Relaxed structures from a DFT study of Se on P's site at the In core of the 90° Shockley partial in InP (F-43m)

They can include metastable forms and reference structures, such as a clean host or a free molecule. Learned potentials proposed many of the starting structures, and made any amorphous part.

The defect in the dipole's cell (In288P287Se, charge +3), relaxed in r2SCAN:
576
Lattice="20.4103 -20.5032 0.021 22.9027 20.5032 -0.0398 0 0 16.707" pbc="T T T"
In 23.596 -16.653 0.02
P 23.501 -14.097 0.01
P 11.413 -10.679 0.025
P 28.298 -7.246 -0.002
In 8.941 -6.395 0.02
In 30.7 -6.418 0.017
P 30.781 -3.856 0.004
P 37.696 -3.924 -0.002
P 8.839 -3.833 0.023
In 3.957 -2.987 0.014
In 1.108 0.425 0.01
P 36.879 2.933 -0.006
P 7.905 2.975 -0.006
P 24.596 6.422 -0.012
P 31.878 6.355 0.038
P 17.441 6.452 -0.001
In 34.303 7.238 -0.006
In 19.84 7.294 -0.01
In 27.019 7.265 -0.004
P 12.646 9.813 -0.016
P 19.84 9.839 -0.001
P 27.048 9.824 -0.007
In 15.044 10.647 0.027
In 22.239 10.698 -0.012
In 29.468 10.672 0.009
P 29.433 13.237 -0.012
P 22.182 13.253 -0.016
In 17.395 14.035 -0.007
In 24.586 14.102 -0.02
P 24.453 16.658 -0.035
In 19.643 17.495 -0.031
P 3.54 -0.446 0.08
In 8.151 0.399 0.072
In 31.864 3.777 0.11
P 15.006 13.188 0.084
In 14.622 0.598 0.158
In 33.186 -3.08 0.285
P 33.936 -0.612 0.901
In 12.14 0.451 1.409
P 36.009 -0.627 1.742
P 12.75 -3.729 1.933
In 12.667 -6.322 2.034
In 15.279 -2.96 2.038
P 30.046 -0.493 1.999
P 22.963 -0.433 2.03
In 40.858 0.446 2.047
In 25.402 0.451 1.975
Se 11.409 3.049 2.042
In 6.722 3.919 2.045
In 13.913 4 2.047
In 9.026 7.32 2.028
P 17.624 -17.511 2.094
In 20.03 -16.65 2.103
P 19.908 -14.097 2.097
P 27.065 -14.048 2.078
In 15.025 -13.279 2.101
In 22.308 -13.238 2.098
P 15.033 -10.697 2.097
P 22.28 -10.683 2.088
P 29.441 -10.654 2.075
In 31.852 -9.875 2.083
In 10.211 -9.781 2.117
In 17.46 -9.842 2.092
In 24.674 -9.813 2.089
P 17.519 -7.272 2.087
P 24.716 -7.26 2.081
P 31.843 -7.345 2.088
P 10.229 -7.189 2.104
In 19.945 -6.419 2.082
In 27.113 -6.407 2.081
P 20.102 -3.855 2.077
P 27.221 -3.853 2.068
P 5.219 -3.825 2.112
In 36.517 -3.137 2.101
In 22.528 -2.972 2.067
In 29.62 -3.032 2.088
P 15.938 -0.467 2.071
In 18.308 0.429 2.073
P 4.382 2.974 2.082
P 18.514 2.983 2.069
P 25.707 2.997 2.055
In 35.543 3.714 2.08
In 28.165 3.827 2.067
In 20.914 3.863 2.07
P 35.504 6.311 2.071
P 21.006 6.415 2.077
P 28.239 6.393 2.079
P 13.832 6.506 2.079
In 30.674 7.233 2.131
In 16.256 7.29 2.085
In 23.41 7.287 2.078
P 16.244 9.824 2.111
P 23.435 9.842 2.079
P 30.702 9.815 2.097
In 18.641 10.674 2.088
In 25.847 10.696 2.08
P 18.587 13.221 2.091
P 25.809 13.257 2.072
In 20.974 14.09 2.075
In 28.223 14.115 2.08
P 20.841 16.644 2.059
In 23.228 17.51 2.054
P 22.859 20.058 2.062
In 34.226 -6.526 2.219
In 7.636 -2.94 2.151
In 4.767 0.428 2.151
P 33.031 2.883 2.248
P 7.228 -0.394 2.285
P 34.166 -3.993 2.408
In 32.35 0.417 2.647
P 12.332 -0.419 3.853
In 28.828 0.432 4.033
In 37.088 0.426 3.992
In 11.629 -2.905 4.085
P 26.44 -0.434 4.123
P 39.571 -0.438 4.061
In 14.728 0.405 4.106
In 21.84 0.441 4.149
P 14.939 2.969 4.12
In 39.288 3.834 4.135
In 17.34 3.853 4.143
In 24.51 3.864 4.147
P 10.247 6.562 4.125
P 24.443 16.649 4.147
In 19.642 17.528 4.135
P 21.229 -17.523 4.19
In 23.619 -16.657 4.195
P 16.273 -14.11 4.183
P 23.5 -14.106 4.187
In 18.691 -13.252 4.183
In 25.882 -13.235 4.186
P 11.416 -10.688 4.197
P 18.673 -10.692 4.178
P 25.848 -10.689 4.177
In 28.237 -9.85 4.169
In 13.829 -9.785 4.174
In 21.084 -9.834 4.177
P 21.137 -7.274 4.17
P 28.244 -7.315 4.17
P 13.858 -7.194 4.153
In 30.657 -6.58 4.183
In 16.312 -6.398 4.168
In 23.54 -6.402 4.168
In 9.026 -6.262 4.193
P 30.638 -4.061 4.161
P 37.706 -3.899 4.203
P 16.438 -3.828 4.162
P 23.683 -3.845 4.158
P 9.067 -3.646 4.201
In 3.941 -2.996 4.192
In 18.91 -2.995 4.161
In 26.089 -2.978 4.155
P 19.416 -0.463 4.171
P 3.568 -0.448 4.215
In 1.15 0.432 4.172
P 29.353 2.95 4.179
P 22.085 2.992 4.156
P 36.849 2.968 4.15
P 7.853 3.088 4.151
P 31.875 6.348 4.244
P 17.41 6.402 4.169
P 24.612 6.424 4.16
In 34.306 7.226 4.165
In 12.659 7.333 4.173
In 19.814 7.264 4.162
In 27.035 7.282 4.163
P 19.828 9.814 4.172
P 27.077 9.85 4.164
P 12.641 9.857 4.171
In 15.055 10.638 4.207
In 22.227 10.684 4.167
In 29.499 10.724 4.175
P 22.176 13.239 4.163
P 29.507 13.308 4.161
In 17.398 14.053 4.186
In 24.579 14.093 4.159
In 31.849 3.77 4.332
In 10.152 4.07 4.264
P 15.027 13.168 4.261
In 8.331 0.57 4.408
In 32.925 -3.118 4.486
P 32.251 -0.631 5.125
In 10.851 0.65 5.611
P 30.171 -0.628 5.944
P 36.125 -0.501 6.137
P 20.105 -3.856 6.246
In 29.581 -3.12 6.234
In 22.532 -2.978 6.249
P 15.779 -0.471 6.243
In 18.248 0.43 6.23
In 40.822 0.432 6.152
In 25.36 0.464 6.242
P 18.476 2.98 6.245
P 25.684 3.007 6.248
P 11.425 3.075 6.194
In 13.793 3.925 6.154
In 20.899 3.854 6.24
In 28.128 3.857 6.241
P 13.839 6.452 6.239
In 9.04 7.327 6.245
In 23.406 7.274 6.246
P 25.805 13.243 6.245
In 20.976 14.098 6.248
In 28.219 14.097 6.244
P 20.838 16.654 6.227
In 23.226 17.521 6.232
P 22.858 20.071 6.205
P 17.602 -17.52 6.266
In 20.017 -16.663 6.275
P 19.898 -14.107 6.275
P 27.079 -14.06 6.282
In 15.068 -13.232 6.271
In 22.301 -13.25 6.276
P 15.049 -10.663 6.258
P 22.273 -10.692 6.268
P 29.444 -10.646 6.264
In 31.852 -9.855 6.29
In 10.212 -9.783 6.284
In 17.475 -9.827 6.264
In 24.667 -9.824 6.263
P 17.526 -7.262 6.251
P 24.704 -7.272 6.259
P 31.844 -7.323 6.296
P 10.227 -7.189 6.28
In 19.952 -6.416 6.257
In 27.103 -6.44 6.261
In 12.662 -6.325 6.262
P 27.187 -3.889 6.254
P 5.21 -3.848 6.27
P 12.729 -3.725 6.27
In 7.621 -2.954 6.268
In 15.243 -3.016 6.279
In 36.509 -3.046 6.275
P 22.947 -0.438 6.257
In 4.662 0.427 6.335
P 4.383 2.979 6.27
In 35.637 3.839 6.28
In 6.735 3.899 6.278
P 20.994 6.407 6.251
P 28.228 6.416 6.26
P 35.553 6.399 6.256
In 16.243 7.275 6.255
In 30.661 7.261 6.307
P 16.243 9.812 6.293
P 23.431 9.831 6.253
P 30.696 9.836 6.272
In 18.641 10.661 6.26
In 25.845 10.683 6.252
P 18.595 13.206 6.264
In 34.237 -6.517 6.365
P 7.057 -0.447 6.379
P 33.216 2.938 6.43
P 34.19 -3.978 6.483
In 33.845 0.465 6.821
P 10.847 -0.362 8.11
In 29.131 0.438 8.186
In 37.364 0.403 8.17
P 13.887 -7.241 8.328
In 16.331 -6.427 8.348
In 23.544 -6.4 8.349
P 16.481 -3.859 8.342
P 23.693 -3.839 8.34
In 18.934 -3.004 8.339
In 26.1 -2.956 8.336
In 11.3 -2.918 8.291
P 19.345 -0.46 8.337
P 39.751 -0.455 8.284
P 26.64 -0.431 8.254
In 21.767 0.442 8.327
In 15.082 0.677 8.325
P 36.878 2.933 8.347
P 7.934 2.985 8.34
P 22.062 2.989 8.333
P 29.387 2.978 8.307
P 14.909 3.15 8.319
In 39.291 3.848 8.328
In 10.253 3.95 8.277
In 17.369 3.909 8.333
In 24.488 3.871 8.333
P 17.418 6.44 8.349
P 24.594 6.424 8.342
P 10.249 6.477 8.313
In 34.303 7.24 8.348
In 12.65 7.278 8.329
In 19.828 7.281 8.342
P 12.649 9.807 8.34
P 27.053 9.831 8.346
In 22.234 10.692 8.341
P 22.182 13.248 8.337
P 29.45 13.255 8.342
In 17.394 14.033 8.347
In 24.587 14.101 8.333
P 24.46 16.658 8.318
In 19.642 17.494 8.323
P 21.223 -17.523 8.364
In 23.612 -16.654 8.374
P 16.277 -14.096 8.364
P 23.507 -14.098 8.363
In 18.695 -13.244 8.365
In 25.881 -13.193 8.356
P 11.412 -10.677 8.378
P 18.671 -10.681 8.358
P 25.869 -10.648 8.351
In 13.837 -9.819 8.353
In 21.084 -9.829 8.356
In 28.265 -9.798 8.353
P 21.136 -7.267 8.35
P 28.3 -7.25 8.352
In 8.96 -6.368 8.371
In 30.7 -6.418 8.372
P 30.781 -3.856 8.357
P 37.695 -3.926 8.351
P 8.879 -3.795 8.374
In 3.966 -2.986 8.367
P 3.551 -0.445 8.435
In 1.116 0.427 8.363
In 8.301 0.426 8.404
P 31.878 6.356 8.392
In 27.019 7.269 8.35
P 19.834 9.828 8.352
In 15.045 10.644 8.382
In 29.474 10.685 8.362
P 15.006 13.185 8.438
In 31.865 3.777 8.464
In 33.185 -3.08 8.639
P 33.935 -0.613 9.255
P 36.008 -0.628 10.096
P 12.726 -3.762 10.309
In 25.388 0.449 10.334
In 11.512 0.644 10.304
P 17.626 -17.51 10.445
P 19.91 -14.097 10.449
P 27.077 -14.054 10.429
In 22.311 -13.241 10.45
P 15.032 -10.696 10.448
P 22.282 -10.685 10.441
P 29.444 -10.661 10.433
In 31.853 -9.879 10.439
In 17.458 -9.839 10.448
In 24.677 -9.819 10.443
P 17.516 -7.268 10.449
P 24.719 -7.265 10.435
P 31.844 -7.348 10.442
In 12.659 -6.354 10.392
In 19.944 -6.419 10.439
In 27.115 -6.412 10.435
P 20.097 -3.854 10.437
P 27.225 -3.858 10.422
In 15.232 -3.007 10.395
In 22.526 -2.975 10.423
In 29.622 -3.034 10.442
P 15.755 -0.456 10.439
P 30.05 -0.496 10.354
P 22.941 -0.434 10.399
In 18.226 0.433 10.429
In 40.853 0.446 10.395
P 4.397 2.976 10.434
P 18.473 2.982 10.421
P 25.701 2.994 10.407
P 11.372 3.138 10.42
In 35.544 3.714 10.433
In 28.161 3.824 10.42
In 6.745 3.91 10.406
In 20.892 3.858 10.42
P 35.504 6.311 10.423
P 20.993 6.41 10.431
P 28.236 6.39 10.432
P 13.827 6.466 10.432
In 9.044 7.31 10.397
In 16.239 7.272 10.446
In 23.402 7.282 10.431
P 23.432 9.84 10.432
In 18.636 10.666 10.442
In 25.846 10.697 10.433
P 18.584 13.215 10.444
P 25.813 13.26 10.425
In 20.972 14.086 10.428
In 28.229 14.122 10.432
P 20.841 16.641 10.411
In 23.227 17.508 10.405
P 22.851 20.055 10.404
In 20.033 -16.65 10.452
In 15.025 -13.278 10.453
In 10.206 -9.787 10.471
P 10.218 -7.195 10.461
P 5.231 -3.816 10.465
In 36.516 -3.139 10.454
In 7.647 -2.923 10.495
In 4.809 0.434 10.486
In 13.78 3.943 10.469
In 30.671 7.23 10.484
P 16.24 9.81 10.464
P 30.697 9.813 10.45
In 34.226 -6.528 10.573
P 7.293 -0.37 10.599
P 33.032 2.883 10.602
P 34.166 -3.995 10.761
In 32.353 0.417 11.002
In 37.089 0.426 12.345
P 12.344 -0.501 12.375
P 39.571 -0.439 12.412
In 28.828 0.43 12.384
P 21.229 -17.523 12.538
In 23.62 -16.658 12.543
P 16.273 -14.11 12.535
P 23.503 -14.107 12.538
In 18.691 -13.254 12.535
In 25.888 -13.241 12.535
P 11.416 -10.691 12.55
P 18.674 -10.693 12.531
P 25.85 -10.694 12.53
In 28.239 -9.854 12.523
In 13.83 -9.793 12.529
In 21.085 -9.837 12.529
P 21.138 -7.277 12.522
P 28.245 -7.319 12.524
P 13.858 -7.203 12.511
In 30.658 -6.582 12.536
In 16.305 -6.384 12.527
In 23.542 -6.406 12.519
P 30.64 -4.062 12.515
P 16.419 -3.804 12.524
P 23.685 -3.85 12.51
In 3.939 -2.993 12.542
In 11.592 -2.995 12.472
In 18.896 -2.988 12.515
In 26.09 -2.983 12.506
P 3.562 -0.446 12.528
P 19.312 -0.444 12.54
P 26.441 -0.438 12.471
In 1.145 0.432 12.506
In 21.769 0.438 12.497
P 29.352 2.947 12.531
P 14.934 3.003 12.51
P 22.068 2.986 12.501
P 36.85 2.967 12.503
P 7.858 3.111 12.525
In 39.288 3.833 12.486
In 17.339 3.861 12.521
In 24.497 3.858 12.495
In 10.212 4.008 12.549
P 17.407 6.406 12.53
P 24.605 6.418 12.511
P 10.245 6.526 12.496
In 34.305 7.223 12.518
In 12.647 7.316 12.52
In 19.811 7.264 12.521
In 27.029 7.276 12.516
P 12.641 9.844 12.523
P 19.827 9.813 12.526
P 27.071 9.845 12.517
In 22.226 10.683 12.521
In 29.494 10.717 12.53
P 22.176 13.238 12.515
P 29.497 13.301 12.516
In 17.397 14.05 12.538
In 24.578 14.093 12.511
P 24.442 16.648 12.497
In 19.642 17.527 12.487
In 9.014 -6.277 12.555
P 37.706 -3.901 12.556
P 9.037 -3.66 12.564
In 14.706 0.467 12.577
P 31.874 6.346 12.596
In 15.053 10.63 12.56
P 15.027 13.163 12.614
In 31.849 3.768 12.684
In 32.926 -3.119 12.84
In 8.337 0.599 12.76
P 32.253 -0.632 13.479
In 10.803 0.582 14.085
P 30.172 -0.628 14.296
P 36.128 -0.501 14.491
In 40.826 0.431 14.502
P 11.441 3.031 14.548
P 22.863 20.072 14.55
P 17.601 -17.521 14.618
In 20.015 -16.665 14.624
P 19.898 -14.108 14.626
P 27.073 -14.058 14.641
In 22.301 -13.251 14.625
In 15.069 -13.235 14.625
P 15.05 -10.666 14.614
P 22.274 -10.694 14.62
P 29.443 -10.651 14.62
In 31.85 -9.858 14.637
In 10.211 -9.791 14.638
In 17.474 -9.825 14.615
In 24.667 -9.825 14.613
P 17.526 -7.26 14.6
P 24.704 -7.274 14.611
P 31.844 -7.325 14.648
P 10.224 -7.199 14.638
In 19.951 -6.414 14.606
In 27.103 -6.439 14.613
In 12.664 -6.343 14.626
P 5.194 -3.853 14.623
P 20.101 -3.854 14.592
P 27.188 -3.889 14.607
P 12.736 -3.748 14.64
In 29.582 -3.12 14.587
In 22.527 -2.978 14.596
In 36.51 -3.046 14.628
In 7.596 -2.941 14.634
In 15.24 -2.948 14.643
P 22.932 -0.437 14.582
In 18.14 0.432 14.643
In 25.349 0.463 14.58
P 4.364 2.978 14.625
P 18.49 2.975 14.601
P 25.679 3.004 14.594
In 35.638 3.838 14.633
In 6.715 3.901 14.631
In 13.811 3.914 14.596
In 20.903 3.85 14.595
In 28.124 3.854 14.59
P 13.836 6.447 14.59
P 20.997 6.405 14.605
P 28.225 6.412 14.611
P 35.554 6.398 14.609
In 9.039 7.321 14.591
In 16.241 7.271 14.622
In 23.405 7.272 14.6
P 16.242 9.81 14.647
P 23.43 9.829 14.606
P 30.694 9.83 14.625
In 18.64 10.661 14.615
In 25.843 10.68 14.605
P 18.595 13.207 14.617
P 25.799 13.24 14.598
In 20.975 14.098 14.6
In 28.211 14.093 14.599
P 20.837 16.655 14.579
In 23.225 17.522 14.583
In 34.237 -6.518 14.717
P 6.996 -0.44 14.686
P 15.678 -0.402 14.737
In 4.617 0.422 14.663
In 30.658 7.256 14.66
P 34.191 -3.978 14.836
P 33.217 2.938 14.783
In 33.847 0.464 15.174
P 10.532 -0.472 16.417
In 29.129 0.439 16.535
In 37.368 0.402 16.524
In 10.2 3.96 16.534
In 11.253 -2.959 16.621
P 39.757 -0.453 16.639
P 26.637 -0.428 16.594
P 21.211 -17.525 16.719
P 16.278 -14.098 16.719
In 18.696 -13.245 16.716
In 25.872 -13.188 16.706
P 18.672 -10.682 16.708
P 25.866 -10.644 16.706
In 13.838 -9.821 16.71
In 21.084 -9.828 16.707
In 28.261 -9.792 16.701
P 21.135 -7.267 16.699
P 13.893 -7.245 16.689
In 16.332 -6.418 16.696
In 23.543 -6.398 16.699
P 16.485 -3.857 16.682
P 23.691 -3.837 16.688
In 18.933 -2.999 16.689
In 26.099 -2.954 16.687
P 19.376 -0.463 16.669
In 21.781 0.444 16.663
P 22.074 2.99 16.685
P 29.386 2.978 16.658
P 15.012 3.109 16.674
In 39.292 3.847 16.682
In 17.402 3.918 16.69
In 24.495 3.87 16.685
P 10.251 6.475 16.671
In 12.654 7.285 16.67
